Calculated properties

crystal, symmetry, theory, calculated E_g [eV]
SrMg5, P6/mmm, r²SCAN, 0.00
HfTiN2, P4/mmm, HSE06, 0.00
MgBeSe2, I-42d, HSE06, 3.62
HgBeTe2, "I-42d, No. 122", HSE06, 1.83